crystal	case	functional	remark	log10 of the net rate per site in s⁻¹, ignoring competing reactions (150 °C)	log10 of the net rate per site in s⁻¹, ignoring competing reactions (250 °C)	log10 of the net rate per site in s⁻¹, ignoring competing reactions (350 °C)
amorphous HfO2 with 6.7 OH per nm²	reaction Hf(NMe2)4 → HfC8H24N4(H)* (in which the surface's O-H bond parts, with what it took from the surface in brackets; Hf(NMe2)4 = tetrakis(dimethylamido)hafnium) at a full inhibitor layer of HCOOH (bound by HCOOH + OH* → CHO2* + H2O; 6.7 per nm²), less one molecule per cell,, 1.19 nm² cell, gas at 10 Pa	transition-state theory on r2SCAN+rVV10	not checked against measurements; an unconfirmed saddle; one patch of a glass that a learned potential made; the product can fall back, so it assumes a further step that takes 1 s; with estimated vibrations	-10.5	-12.5	-13.8